DFT results

Calculations on La2Zr2S7 in #227 with DFT-PBEsol yield a hole effective mass (harmonic mean over directions) of 0.309 mₑ.

With DFT-PBEsol, we obtain for FeCo4Ni8 in #12 (remark: without LO-TO splitting) a highest optical phonon frequency at Γ of 289 cm-1.

Calculations on TiRhPtCu in #47 (at 3 gigapascals) with HISS yield a cell volume per atom of 13.5 Å³/atom.

Calculations on MgHfCo2 in #225 with PET-OMat-S (machine-learned potential) yield an arithmetic mean of the Voigt and Reuss shear moduli of 72.79 GPa, a modulus of elasticity (Hill average) of 185.4 GPa, an elastic modulus C11 of 225.4 GPa, an elastic modulus C12 of 91.68 GPa, an elastic modulus C44 of 77.06 GPa and a Poisson's ratio (Hill) of 0.273.

With DFT-PBEsol, we obtain for CuAgAsO3 in #7 a cell volume per atom of 12.4 Å³/atom.

With DFT-r2SCAN, we obtain for Be2Si2NAs3 in C2 a median ħω of optical transitions of 4.975 eV.

Calculations on LuAlH6 in #166 (at 6 gigapascals) with DFT-HSE06 yield a calculated minimum vertical band gap of 3.836 eV and a hole effective mass (harmonic mean over directions) of 0.427 mₑ.

Calculations on In2Ga4SeS5 in Cm (+5.4% shear strain between [010] and [100]) with vdW-DF3-opt2 yield a calculated minimum vertical band gap of 0.869 eV.